Calculated properties

[PET-OMAD-S (machine-learned potential)] BiSbTe₃, nanosheet, biaxial in-plane strain ε = -1.5%: elastic strain energy = 2.496 meV/atom, average in-plane stress (tensile positive) = -0.846 N/m
[MACE-MPA-0 (machine-learned potential)] Ru2Ge [P63/mmc], at 4.5 GPa: volume = 13.9 Å3/atom
[LDA] Ti2SSe3, sheet, +1.5% uniaxial strain in its plane, at right angles to a shortest lattice vector (remark: doubtful): density of states N(E) averaged over approximately EF ± 0.2 eV = 0.238 states/eV per atom
[PBE+D3(BJ)] 1T-PtSe₂ [#164]: B0 = 70 GPa
[MACE-MPA-0 (machine-learned potential)] N₄NbO₄Ta₃ [#8]: lowest optical phonon frequency at Γ (imaginary shown as negative) = 46.21 cm^-1
[r²SCAN] H₄K₃Na [#47]: me* = 0.51 m₀
[LDA] O₆Si₂Ti [#5], -0.75% biaxial strain parallel to (001): volume = 13.0 Å3/atom
[rev-vdW-DF2] S₅Se₃Ta₂W₂ [#156] (remark: doubtful: it includes the strain energy of another functional's geometry): formation enthalpy = -0.92 eV per atom
[vdW-DF-C09] CoPt2NiGe4 [Pm], -0.8% uniaxial strain along [100]: density of states N(E) averaged over approximately EF ± 0.2 eV = 0.378 states/eV per atom, elastic strain energy = 0.356 meV/atom, uniaxial stress (+ tensile, − compressive) = -0.983 GPa
[GGA-PBE] SnAl2 [Immm]: density of states N(E) averaged over approximately EF ± 0.2 eV = 0.451 states/eV per atom, avg. Fermi velocity vF = 13.90 10⁵ m/s
[GGA-PBE] Ir2GaSn [P-6m2]: avg. Fermi velocity vF = 5.282 10⁵ m/s
[LDA] Fe₂PdPt [#139]: magnetic moment = 1.61 μ_B/atom